Calculated properties

We ran r2SCAN on interstitial Ar in wurtzite BeO in P63mc (remark: the guest may have taken a host atom's site) and found that its d_min(Ar–Be), q = +2 is 2.16 Å.